1. diamond cubic Si in Fd-3m, interstitial Sc, charge +1, spin 1, about C3v symmetry, nucleus: Sc with 10 Si at 2.50 to 2.82 Å, part of the defect and with the most spin: r2SCAN on HSE06 geometries (remark: the ground state is unsure) local spin population from Voronoi analysis 0.508 electrons
2. 4H-SiC, As_{Si}-H_{i} associate, 4H polytype, charge +1, spin 1/2, on the quasi-cubic site of Si, about Cs symmetry, nucleus: Si with 4 C at 1.87 to 1.88 Å and 1 H at 2.10 Å, 3.23 Å from the atom with the most spin, mean of 2 alike: HSE06 (remark: this charge is never the stable one) local spin population from Voronoi analysis 0.010 electrons, l = 0 projected spin population in the atom's PAW sphere 0.004 electrons, net p-electron spin within the atom's projector augmented-wave sphere 0.003 electrons, d-orbital spin population in the atom's PAW sphere 0.001 electrons